[DFT-PBEsol] α-cristobalite SiO₂(101) surface with 4.9 single silanol groups per nm², band of the O-H stretch of OH bonded to Sn (one mode per cell) at the reacting site after the step Sn-O-H* + HfCl4 → Sn-O-HfCl3* + HCl (earlier: SnCl4 binds at O-H and loses Cl as HCl, then H2O replaces the grafted group's Cl with OH, releasing HCl (three times)), 1.6 nm² cell (remark: such values missed their lab check in r2SCAN+rVV10; the product may have lower forms): wave number (harmonic) = 3697 cm⁻¹